{"compound": "GaNCl", "space_group": "C2/m, #12", "method": "rVV10", "harmonic mean of the directional hole effective masses [m_e]": 0.894}
{"compound": "Ag3PS4", "space_group": "Pmn21, #31", "system": "-3.6% uniaxial strain along [010]", "method": "PBEsol", "remark": "doubtful", "harmonic mean of the directional hole effective masses [m_e]": 0.731}